At the r2SCAN+rVV10 level, Th₂CaN₃ (P-3m1) shows a crystallographic density Dx of 8.98 g/cm^3, an energy above the convex hull of competing phases of 29 meV per atom, an energy of cohesion of 6.56 eV atom⁻¹ and an electronic density of states at the Fermi level N(EF) of 0.26 per eV per atom.

At the r2SCAN level, Co₃Fe₁₃ (P4/mmm) shows a crystallographic density Dx of 8.16 g/cm^3, an energy above the convex hull of competing phases of 6 meV per atom, an energy of cohesion of 4.77 eV atom⁻¹ and an electronic density of states at the Fermi level N(EF) of 0.45 per eV per atom.

At the optB86b-vdW level, Si₂S₃ (R-3) shows a crystallographic density Dx of 2.23 g/cm^3 and an energy above the convex hull of competing phases of 24 meV per atom.

At the r2SCAN level, YSiTe₃ (P-1) shows a crystallographic density Dx of 4.67 g/cm^3, an energy above the convex hull of competing phases of -19 meV per atom and an energy of cohesion of 4.05 eV atom⁻¹.

At the r2SCAN level, GaPtIrTa₂Ge (R3m) shows a crystallographic density Dx of 13.70 g/cm^3, an energy above the convex hull of competing phases of 6 meV per atom and an energy of cohesion of 6.60 eV atom⁻¹.

At the r2SCAN level, La₇O₁₅ (Cm) shows a crystallographic density Dx of 5.81 g/cm^3, an energy above the convex hull of competing phases of 47 meV per atom and an energy of cohesion of 6.14 eV atom⁻¹.

According to r2SCAN, Al₂Ni₃Si (P-3m1) has a crystallographic density Dx of 6.29 g/cm^3, an energy above the convex hull of competing phases of 23 meV per atom, an energy of cohesion of 4.89 eV atom⁻¹ and an electronic density of states at the Fermi level N(EF) of 0.29 per eV per atom.

At the r2SCAN level, Ta₁₅Ag₂Li₇O₄₄ (R3) shows a crystallographic density Dx of 7.52 g/cm^3, an energy above the convex hull of competing phases of 70 meV per atom and an energy of cohesion of 6.58 eV atom⁻¹.

At the vdW-DF3-opt2 level, PbSnSe2 (Cm) shows a crystallographic density Dx of 7.24 g/cm^3 and an energy above the convex hull of competing phases of 22 meV per atom.

At the r2SCAN level, PtPb (P63/mmc) shows a crystallographic density Dx of 14.97 g/cm^3, an energy above the convex hull of competing phases of -59 meV per atom, an energy of cohesion of 4.56 eV atom⁻¹ and an electronic density of states at the Fermi level N(EF) of 0.47 per eV per atom.

At the r2SCAN level, Ta2Nb2Ni2Pt3 (Cmmm) shows a crystallographic density Dx of 15.34 g/cm^3, an energy above the convex hull of competing phases of 32 meV per atom, an energy of cohesion of 6.68 eV atom⁻¹ and an electronic density of states at the Fermi level N(EF) of 0.62 per eV per atom.

According to r2SCAN+U, NiBaO₂ (I-42d) has a crystallographic density Dx of 6.16 g/cm^3.

At the r2SCAN+rVV10 level, CsCuSe2 (Cmcm) shows a crystallographic density Dx of 4.07 g/cm^3 and an energy of cohesion of 3.24 eV atom⁻¹.

At the r2SCAN level, Ir₁₆BeY₇O₄₈ (P31m) shows a crystallographic density Dx of 8.35 g/cm^3, an energy above the convex hull of competing phases of 97 meV per atom and an energy of cohesion of 5.51 eV atom⁻¹.

At the r2SCAN level, Sn₂Zr₂HfN₂ (R-3m) shows a crystallographic density Dx of 8.94 g/cm^3, an energy of cohesion of 6.02 eV atom⁻¹ and an electronic density of states at the Fermi level N(EF) of 0.189 per eV per atom.

At the PBEsol level, Cu₃LaO₄ (Pm-3n) shows a crystallographic density Dx of 7.04 g/cm^3, an energy above the convex hull of competing phases of 33 meV per atom and an electronic density of states at the Fermi level N(EF) of 0.45 per eV per atom.